Computed values

1. Cl-terminated Si(100)-(2×1) (one Cl per dimer atom), etch step (*Si)2CCl2 + HCl(g) → (*Si)CHCl2 + *SiCl (HCl breaking the C-Si back bond; once the site has reacted with 1 Cl2; C in place of the reacting Si atom), supercell cross-section 1.18 nm²: transition-state theory on HSE06-D3(BJ)//r2SCAN+rVV10 with a CCSD(T) cluster correction (remark: r2SCAN+rVV10 missed its lab check on barriers; a lower path may exist; includes the strain of a crowded layer) log10 of the rate of crossing the barrier in s⁻¹ (from the gas at 1 Torr, per free site, 25 °C) -36.7, log10 of the rate of crossing the barrier in s⁻¹ (from the gas at 1 Torr, per free site, 250 °C) -19.7, log10 of the rate of crossing the barrier in s⁻¹ (from the gas at 1 Torr, per free site, 600 °C) -10.5, log10 of the rate constant of crossing the barrier in s⁻¹ (from the adsorbed state, 25 °C) -31.0, log10 of the rate constant of crossing the barrier in s⁻¹ (from the adsorbed state, 250 °C) -13.2
2. α-cristobalite SiO$_{2}$(101) surface with a single-silanol density of 4.9 nm⁻², reaction Hf-O-H* + TiCl4 → Hf-O-TiCl3* + HCl (next cycle's ligand exchange; following O-H* + HfCl4 → O-HfCl3* + HCl and then O-HfCl3* + H2O → O-HfCl2(OH)* + HCl and then O-HfCl2(OH)* + H2O → O-HfCl(OH)2* + HCl and then O-HfCl(OH)2* + H2O → O-Hf(OH)3* + HCl; the grafted Hf is bonded to one O and one OH of the surface), periodic surface cell, 1.63 nm²: transition-state theory on rev-vdW-DF2//r2SCAN+rVV10 (remark: r2SCAN+rVV10 missed its lab check on barriers; a lower path may exist; other bonds change too; the products lie above the transition state) log10 of the rate of crossing the barrier in s⁻¹ (from the gas at 1 Torr, per free site, 100 °C) 3.7, log10 of the rate of crossing the barrier in s⁻¹ (from the gas at 1 Torr, per free site, 200 °C) 3.1, log10 of the rate of crossing the barrier in s⁻¹ (from the gas at 1 Torr, per free site, 300 °C) 2.7, log10 of the rate of crossing the barrier in s⁻¹ (from the gas at 1 Torr, per free site, 400 °C) 2.5